DFT results

crystal, space group, case, theory, remark, electron-phonon coupling constant λ, electronic mean free path at T = 300 K [nm]
ZrPdGeSi, Pmn21, on the lattice of ZrNiGeSi, r²SCAN, -, 0.377, 6.123
LaZnInGa2, Imm2, -, r²SCAN, -, 0.249, 13.70
LaIrPt, Imma, on the lattice of LaIrNi, GGA-PBEsol, -, 0.424, 4.420
TaMo3, Fm-3m, -, GGA-PBEsol, -, 0.326, 14.48
VW, P21/m, -, GGA-PBEsol, -, 0.374, 8.924
GeSi2C2Sn, P3m1, +1.8% shear strain between [1-100] and [11-20], r²SCAN, -, 0.280, 9.970
W3Ti, Ama2, -, GGA-PBEsol, -, 0.782, 1.988
Ta2WGe2Si4, C222, -, r²SCAN, -, 0.193, 14.89
Ti3CN2, Cm, -, GGA-PBEsol, doubtful, 1.035, 1.138
RhZnSn, F-43m, on the lattice of AgZnSn, GGA-PBEsol, -, 0.569, 6.487
ScZrRuCu, F-43m, on the lattice of ScZrRuIr, GGA-PBEsol, -, 0.437, 5.232
W5Nb3, Pm, -, r²SCAN, -, 0.632, 3.108